Calculated properties

rev-vdW-DF2 gives the surface reaction PF(ads) → F(ads) + P(ads) on Co/Si-terminated CoSi2(110) a dTS(F-P), breaking bond of 1.88 Å, a magnitude of the imaginary vibrational wavenumber at the saddle point, slab kept rigid of 161 cm⁻¹, a net Bader charge of the adsorbate at the transition state of -0.69 e and a ΔZPE‡ (forward) of -0.02 eV.

rev-vdW-DF2 gives PF* → F* + P* on Rh(100) a dTS(F-P), breaking bond of 2.15 Å, a magnitude of the imaginary vibrational wavenumber at the saddle point, slab kept rigid of 157 cm⁻¹, a net Bader charge of the adsorbate at the transition state of -0.27 e and a ΔZPE‡ (forward) of -0.04 eV.